Computed values

| compound | space group | system | measured | functional | remark | result |
|---|---|---|---|---|---|---|
| Al₂LaLuO₆ | R32, No. 155 | - | - | HSE06@PBE | - | calculated band gap 7.34 eV |
| epsilon-elemental iron | - | (101̄0) biaxial strain, ε = +2.25% | unstrained Fe (Im-3m): band gap 0 eV (a metal, no gap) | LDA | doubtful | calculated band gap 0.00 eV |
| MoS₈W₃ | P6̄m2, No. 187 | - | - | rev-vdW-DF2 | - | formation energy -0.99 eV/atom |
| BaSi (barium monosilicide) | Cmcm, No. 63 | +3% biaxial strain in (001), no Poisson relaxation | - | PBEsol | - | density of states within about 0.2 eV of the Fermi level 0.385 states/eV per atom; energy relative to the unstrained cell 13.83 meV/atom; mean in-plane stress, positive in tension 2.295 GPa |